Computed values

Q: What does PET-OMat-S (machine-learned potential) give for hexagonal Sc2Co3Al [P6_3/mmc] (remark: without LO-TO splitting)?
A: The highest phonon wavenumber at q = 0 (without LO–TO splitting) is 366 cm-1.

Task: estimate the PET-OMAD-S (machine-learned potential) result for rhombohedral ordered AlAs0.4Sb0.6 [R-3m] (remark: without LO-TO splitting).
Answer: highest phonon wavenumber at q = 0 (without LO–TO splitting) 274 cm-1

Task: estimate the SevenNet-0 (machine-learned potential) result for NpS [Fm-3m] (+2.4% biaxial strain in the (001) plane, other dimensions held) (remark: without LO-TO splitting).
Answer: highest phonon wavenumber at q = 0 (without LO–TO splitting) 210 cm-1

Q: What does MACE-MPA-0 (machine-learned potential) give for Li2LaYS4 [I-4m2] (remark: without LO-TO splitting)?
A: The highest phonon wavenumber at q = 0 (without LO–TO splitting) is 267 cm-1.

Q: What does GGA-PBEsol give for tetragonal TaV4W5 [P4/mmm] (remark: without LO-TO splitting)?
A: The highest phonon wavenumber at q = 0 (without LO–TO splitting) is 325 cm-1.

Task: estimate the PET-OMAD-S (machine-learned potential) result for CdHg5S5Se [P3m1] (remark: without LO-TO splitting).
Answer: highest phonon wavenumber at q = 0 (without LO–TO splitting) 284 cm-1

Task: estimate the PET-MAD-S 1.6 (machine-learned potential) result for Rb2Sc2P2S [I4/mmm] (remark: without LO-TO splitting).
Answer: highest phonon wavenumber at q = 0 (without LO–TO splitting) 465 cm-1

Q: What does GGA-PBEsol give for monoclinic Ru7Ga3 [C2/m] (remark: without LO-TO splitting)?
A: The highest phonon wavenumber at q = 0 (without LO–TO splitting) is 266 cm-1.

Q: What does AM05 give for CuAlTe2 [R3m] (remark: without LO-TO splitting)?
A: The highest phonon wavenumber at q = 0 (without LO–TO splitting) is 368 cm-1.

Q: What does GGA-PBEsol give for tetragonal Rb2MgGeS4 [I-42m] (remark: without LO-TO splitting)?
A: The highest phonon wavenumber at q = 0 (without LO–TO splitting) is 387 cm-1.

Task: estimate the SevenNet-l3i5 (machine-learned potential) result for trigonal PbMn2S6 [P-31m] (remark: not the ground state; doubtful: it relaxed to a cell whose proportions differ from the given one's by over 8%; without LO-TO splitting).
Answer: highest phonon wavenumber at q = 0 (without LO–TO splitting) 402 cm-1

Q: What does PBEsol+D3 give for tetragonal BaAgPS4 [I-4] (remark: doubtful: it relaxed to a cell whose proportions differ from the given one's by over 8%; without LO-TO splitting)?
A: The highest phonon wavenumber at q = 0 (without LO–TO splitting) is 533 cm-1.